Task: estimate the r²SCAN+rVV10 on r²SCAN geometries result for brittle cleavage on a (100) plane containing an interstitial helium layer in Cu (space group Fm-3m, #225) (3.92 He per nm² or 1 per 4 primitive cells of the plane, neutral cell, cut between atomic planes 1.79 Å apart) (remark: not checked against measurements).
Answer: change in relaxed work of separation per He atom (bulk-to-surface segregation energy, negative if embrittling) -4.29 eV, relative change in relaxed cleavage energy compared with the pristine crystal -66.1 % and energy per unit cross-sectional area to cleave into two relaxed surfaces 1.38 J/m²